Computed values

With RPBE, we obtain for Ni(111) under 1.5% of biaxial tension a mean d-band energy of surface-layer Ni relative to the Fermi energy of -1.37 eV.
With LAK ΔSCF on r²SCAN geometries, we obtain for an In atom (neighbours O at 2.03, 2.07, 2.09, 2.23 and 2.27 Å; nearest metal Zn at 3.08 Å) in amorphous In-Ga-Zn oxide (In:Ga:Zn = 3:2:1) (defect-free, quenched sample 2) (remark: not checked against measurements; a learned potential made the glass) an In 3d BE shift vs. mean In BE of the defect-free film of -0.11 eV.
Calculations on the reaction MoO2Cl2 → MoO2Cl* + Cl* at a full inhibitor layer of trichloro(propyl)silane (bound by Si(nPr)Cl3 → SiC3H7* + 3 Cl*; 2.0 per nm²), less one molecule per cell, on clean (110) facet of Mo (1.54 nm² cell, gas at 10 Pa) with transition-state theory on rev-vdW-DF2//r²SCAN+rVV10 (remark: not checked against measurements; an unconfirmed saddle; the inhibitors move aside, over an unknown barrier; the reference layer relaxed to a lower form; with estimated vibrations) yield an E_a(from adsorbed state, 400 °C) in the Arrhenius rate law of 0.15 eV, a decadic logarithm of the rate coefficient in s⁻¹ for reaction out of the adsorbed state at 400 °C of 12.1, a log10 of the reverse rate constant in s⁻¹ at 400 °C of 10.2 and a log10 of the forward turnover frequency in s⁻¹ at 400 °C, neglecting the reverse reaction of 4.2.
With r²SCAN ΔSCF on r²SCAN+rVV10 geometries, we obtain for a C atom (in C5H7O2; bonded to 3 H and C; one of 2 alike) of reacted acetylacetone (enol) (split into C5H7O2 (on Hf) and H (on N)) on aminated m-HfO2(001) with 3.8 bridging NH2/nm² and 3.8 bridging OH/nm² (coverage 0.95 per nm²) (remark: its lab check passed, but had no case like this; the surface is metastable, as it has a lower form; other products may be lower) a C 1s core-level binding energy (CLBE, from the surface's pre-adsorption vacuum level, aligned to one measured peak) of 290.03 eV.
Calculations on a C atom (in C6H18N3Si; bonded to 3 H and N; C-N 1.47 Å; one of 5 alike) of reacted SiH(NMe2)3 (split into C6H18N3Si (on Rh) and H (on Rh)) on uncovered (111) face of rhodium (coverage 1.01 per nm²) with PBEsol ΔSCF on r²SCAN+rVV10 geometries (remark: not checked against measurements; other products may be lower) yield a C 1s core-level shift relative to C bonded to 3 H and N in gas-phase SiH(NMe2)3, with the work function of the adsorbate-free surface added of -0.43 eV.
With r²SCAN on r²SCAN+rVV10 geometries, we obtain for Ga substituting for Zn at the 180° domain wall on (11-20) in wurtzite ZnO (the armchair inversion boundary, charge +1, one defect per 116 Å² of wall, wall moving held flat) (remark: not checked against measurements; uncorrected for its images' field, which can attract the wall) a ΔE‡ of the domain-wall step through the defect, easier direction of 1.014 eV, an energy barrier for the DW to step through the point defect, hard direction of motion of 1.014 eV, an overall DW propagation barrier across the defect site (easier direction) of 1.033 eV and a largest overall uphill energy for the domain wall to get past the defect, harder of the two directions of 1.033 eV.
With r2SCAN, we obtain for an O atom (bonded to 2 Ga and 1 Zn; to 1 In, 2 Ga and 2 Zn without the defect; 2.43 Å from the defect) at an O vacancy (charge 0; the missing O was bonded to 1 In and 3 Ga; nearest metals Ga at 1.8 Å, Ga at 2.3 Å, Ga at 2.3 Å, In at 2.4 Å and Ga at 3.6 Å) in InGaZnO4 with an amorphous structure (remark: such values missed their lab check; a learned potential made the glass; it may ionize in a larger cell) a ¹⁷O QCC (C_Q) of 3.98 MHz and a η_Q of 0.35.
Calculations on an O atom (bonded to 1 Ga and 3 Zn; 3.06 Å from the defect) at interstitial H (charge -1; as H on metal; nearest metals Zn at 1.6 Å, Zn at 1.6 Å, In at 2.7 Å, Zn at 3.1 Å and Zn at 3.2 Å) in a-In–Ga–Zn–O with cation ratio In:Ga:Zn = 1:3:6 with HSE06 on r²SCAN geometries (remark: such values missed their lab check; a learned potential made the glass; usually not the lowest form at this charge; includes a lasting rearrangement of the glass) yield a ¹⁷O QCC (C_Q) of 2.14 MHz.
With rev-vdW-DF2, we obtain for the reaction Pt(CH2CHCH2)2(g) + 2 SiH3Cl(g) → PtSi(s) + 2 CH3CHCH2(g) + SiCl2(g) + 2 H2(g) (remark: this method missed its lab check, putting depositions too far uphill) a reaction energy from total electronic energies of -2.12 eV, a thermodynamic driving force as ΔG of reaction at 200 °C, each gas at 1 bar of -3.48 eV, a thermodynamic driving force as ΔG of reaction at 300 °C, each gas at 1 bar of -3.77 eV and a thermodynamic driving force as ΔG of reaction at 400 °C, each gas at 1 bar of -4.06 eV.
Calculations on Cu on Ru's site in RuAl (space group Pm-3m) with r²SCAN + defect scattering theory (remark: not checked against measurements) yield a residual resistivity per atomic percent in the dilute limit of 3.56 μΩ cm per at.%.
Calculations on Zn-Ti co-doped wurtzite AlN with 16.7% Zn and 16.7% Ti on the cation sites ((0001) film at +2% biaxial strain, one quasi-random Al32Zn8Ti8N48 cell) with LDA (remark: the same calculation in r2SCAN+rVV10 missed its lab check) yield a k_t^2 of 18.6 %.
Calculations on a surface O atom (bonded to 3 La, and to Si of the adsorbate; 0.1 Å below the adsorbate-free surface's top heavy atom) beside the adsorbed product of the step O-H* + SiMe3(NMe2) → O-SiMe3* + HNMe2 on hydroxyl-covered hexagonal La2O3(0001) bearing 10.0 OH groups per square nanometer (coverage 0.83 per nm²) with r²SCAN ΔSCF on r²SCAN+rVV10 geometries (remark: its lab check passed, but had no case like this; one of several forms of this termination; the surface is metastable, as it has a lower form; the product may have lower forms; a little less sure, as it converged slowly) yield an O 1s core-level binding energy (CLBE, from the surface's pre-adsorption vacuum level, aligned to one measured peak) of 533.88 eV.
With optB88-vdW//rev-vdW-DF2, we obtain for the reaction Mo(C6H6)* → Mo* + C6H6* on Si-terminated hexagonal MoSi2(10-11) (remark: the same calculation in rev-vdW-DF2 missed its lab check; the saddle has no imaginary mode on a rigid slab; a much lower path may exist; DFT didn't follow the whole path) an activation barrier relative to the adsorbed reactant of 2.85 eV.
Calculations on the aqueous [Ni(C2H2N3)(H2O)5]⁺ ion (octahedral, triplet, ligand bound by 1 ring N; ligand, in any protonation state: 1,2,4-triazole) with ωB97M-V/SMD//B3LYP-D4 with no outer waters yield a Ni–N(ring) Wiberg bond index of 0.26, a lowest Ni–OH2 Wiberg bond index of 0.15 and a Ni–H₂O Wiberg bond order (highest value) of 0.16.
Calculations on the reaction CH3C(CH3)NCCHN* → CH3C(CH2)NCCHN* + H* on Co/Si-terminated CoSi(100) with r²SCAN+rVV10//rev-vdW-DF2 (remark: the same calculation in rev-vdW-DF2 missed its lab check; the slab's lower magnetic state isn't used) yield an activation barrier relative to the adsorbed reactant of 0.58 eV.
Calculations on an F atom (in C2HF3O2; bonded to C; one of 3 alike) of reacted CF3COOH (inserted into a surface Si-Si bond) on H-terminated Si(100)-(2×1) (one H per dimer atom) (coverage 0.85 per nm²) with r²SCAN ΔSCF on r²SCAN+rVV10 geometries (remark: other products may be lower) yield a F 1s core-level binding energy (CLBE, from the surface's pre-adsorption vacuum level, aligned to one measured peak) of 692.72 eV.
Calculations on HCl adsorbed at the bare (100) face of cubic TaN, distorted (coverage 0.65 per nm², reacted: split into Cl (on Ta) and H (on Ta), 1 Cl-H bond opened) with rev-vdW-DF2 (remark: the thin slab distorts; the surface is metastable, as it has a lower form) yield a min. d(Cl–Ta), adsorbate Cl to surface Ta of 2.40 Å.
Calculations on Zn-Si co-doped wurtzite GaN with 12.5% Zn and 12.5% Si on the cation sites (stress-free, one quasi-random Ga36Zn6Si6N48 cell, uniform polarization reversal through the layered hexagonal structure) with LDA (remark: not checked against measurements) yield a switching barrier E_b of 449.3 meV per formula unit, a ΔE(reversed − initial), same dopant site occupancy of 1.1 meV per formula unit and a switched charge density along c divided by two (P_s) of 138.9 μC/cm².
Calculations on Zr_Se point defect in suspended monolayer 1T-ZrSe2 with dielectric-dependent range-separated hybrid r²SCAN (remark: depends on the cell's size; the same atoms are lower as another defect; such values missed their lab check) yield a trap level E_t − E_v (0/-1) of 1.57 eV, a trap depth E_c − E_t (0/-1) of 0.25 eV and a position of the 0/-1 defect transition level relative to E_vac of -4.93 eV.
Calculations on OH adsorbed on bare bixbyite In2O3(111) (coverage 0.56 per nm², intact) with rev-vdW-DF2//r²SCAN+rVV10 (remark: not checked against measurements) yield an E_ads (negative for stable adsorption) of -1.80 eV.
With optB88-vdW//rev-vdW-DF2, we obtain for the reaction SiH2Cl2* → SiH2Cl* + Cl* on Si-terminated C54-TiSi2(111) precovered with 8.8 Si per nm² (1.36 nm² cell) (remark: the same calculation in rev-vdW-DF2 missed its lab check on clean surfaces' barriers; it binds differently on the clean surface; the clean surface's value is doubtful) a change in transition-state energy from the clean surface, with both energies relative to the gas of 0.69 eV.
With LAK, we obtain for Pt2Mo (space group Immm) (remark: not checked against measurements; the lattice has imaginary phonons at 295 K in one or more functionals) an A_FS (sum of spin-up and spin-down) of 36.2 Å⁻², an average carrier speed at the Fermi level of 6.45 ×10⁵ m/s and a g(E_F), electronic density of states per atom at the Fermi level of 0.591 states/(eV atom).
Calculations on the reaction Si-O + NH3 → Si-NH2 + H-O of one molecule with one Si-O bond in ordinary-density a-SiO2 constructed with a bond-switching algorithm (at one 1.63 Å bond picked for a low transition state, with the attacked Si bonded to 4 O, and the leaving O to 2 Si at an angle of 133° to the bond, before the molecule comes) with r²SCAN+rVV10 (remark: the glass is a bond-switching model) yield a partial charge of the attacked silicon from Bader analysis of 3.26 e and a net atomic charge of the leaving O from Bader analysis of -1.63 e.
With scalar-relativistic MP2, we obtain for a neutral Li atom interacting with a neutral Ti atom in vacuum (lowest electronic state found, spin-unrestricted) (remark: unlike r2SCAN's) a difference between the numbers of majority- and minority-spin electrons at 0.125 Å of 1, a difference between the numbers of majority- and minority-spin electrons at 1.1 Å of 1, a difference between the numbers of majority- and minority-spin electrons at 1.2 Å of 1, a difference between the numbers of majority- and minority-spin electrons at 1.3 Å of 1 and a difference between the numbers of majority- and minority-spin electrons at 1.4 Å of 1.